| Crystal | Symmetry | System | Functional | Specific surface energy [J/m²] |
|---|---|---|---|---|
| tetragonal Ca3Hg2(100) surface | P4/mbm, #127 | 16.7 Å thick film | DFT (PBEsol) | 0.74 |